First-principles data

When K2Ca2SbBi (P4mm) is calculated with GGA-PBEsol, the elastic Debye temperature is 160.8 K.
When Hg2SiS4 (I-42m, no. 121) is calculated with HSE06 hybrid DFT, the elastic Debye temperature is 198.5 K.
We ran GGA-PBEsol on KAgB2O4 (Cm, no. 8) and found that its elastic Debye temperature is 292.4 K.
We ran PBE0 on BaSrZnP2 (Cmc21) and found that its elastic Debye temperature is 279.9 K.